* ZrInSeS(112̄0) surface (No. 160), 3.6 Å thin film: optB86b-vdW density of states within about 0.2 eV of the Fermi level 0.523 states/eV per atom
* YAlO₃ (No. 62): HSE12 calculated widest gap near the Fermi level 7.896 eV, calculated gap between filled and empty levels 7.896 eV
* Pt4Pd4Bi (I4/mmm), (100) surface, 16.9 Å film: BEEF-vdW (remark: doubtful: it includes the strain energy of another functional's geometry) surface energy 1.56 J/m2
* NaMnCl3 (R-3), (10-11) surface, 16.2 Å film: HSE12s net magnetic moment 1.00 μB/atom
* BaIrNiCu(112̄0) surface (No. 160), 6.3 Å thin film: GGA-PBEsol work function 3.53 eV
* Hf₂Ge (No. 140), substitutional Mg on the Hf site (Mg_Hf), substitution level 1/16: GGA-PBEsol substitution energy 1.75 eV
* Pt₃Cu₈ (No. 12), neutral C interstitial defect (Cᵢ), 33-atom cell, Pt-rich growth conditions: HSE06 (remark: doubtful: it includes the strain energy of another functional's geometry) formation energy 2.84 eV
* Ti2NbCN2 (I4mm), (110) surface, 10.7 Å film: HSE12+SOC (remark: doubtful: it includes the strain energy of another functional's geometry) surface energy 1.51 J/m2
* TaIr (No. 51), substitutional Mn on the Ir site (Mn_Ir) (site 1 of 2), substitution level 1/12: PET-OMat-S (machine-learned potential) substitution energy 1.32 eV
* PbSnS2 (P21/c), In substituting for Pb, 1 in 8: vdW-DF2 (remark: doubtful: it includes the strain energy of another functional's geometry) substitution energy 0.86 eV
* Fe5CoGe6 (P2/m), Si substituting for Ge (next to 2 Co and 4 Fe), 1 in 12: BEEF-vdW (remark: doubtful: it includes the strain energy of another functional's geometry) substitution energy -0.36 eV
* CdHg₂S₃ (No. 5), neutral S vacancy defect (Vac_S) (3-fold site), 24-atom supercell: DD-RSH-CAM calculated widest gap near the Fermi level 2.596 eV, calculated gap between filled and empty levels 2.596 eV
* SrAg₂InGa (No. 44), neutral Sr vacancy defect (Vac_Sr), 25 atoms per supercell, pure elements as reference: PET-OMat-S (machine-learned potential) formation energy 2.57 eV
* Li3AcBi2 (P-3m1): optPBE-vdW (remark: doubtful: the gap is so narrow that the bands may be inverted) mean electron effective mass 0.25 m_e
* TaNbSn₄ (No. 140), substitutional Pb on the Sn site (Pb_Sn), substitution level 1/16: PBEsol+SOC density of states within about 0.4 eV of the Fermi level 0.596 states/eV per atom
* ZnVO₃ (No. 63), substitutional N on the O site (N_O) (4-fold site), substitution level 1/18: GGA-PBEsol substitution energy 2.72 eV